r2SCAN+SOC gives Ti3Cr2Ge3 (P63/mcm) an orbital contribution to the Cr magnetic moment with spins oriented along the c axis of -0.008 μ_B and an orbital contribution to the Cr magnetic moment with spins oriented along the a axis of -0.010 μ_B.
r2SCAN+SOC predicts that tetragonal MoCo₂Pt (No. 119) has an orbital contribution to the Pt magnetic moment with spins oriented along the c axis of 0.004 μ_B and an orbital contribution to the Pt magnetic moment with spins oriented along the a axis of 0.016 μ_B.
r2SCAN+SOC gives tetragonal MnNi₆As (No. 123) an orbital contribution to the Mn magnetic moment with spins oriented along the c axis of 0.016 μ_B and an orbital contribution to the Mn magnetic moment with spins oriented along the a axis of 0.016 μ_B.
r2SCAN+SOC predicts that tetragonal Fe₆GeSi (No. 123) has an orbital contribution to the Si magnetic moment with spins oriented along the c axis of -0.004 μ_B and an orbital contribution to the Si magnetic moment with spins oriented along the a axis of -0.003 μ_B.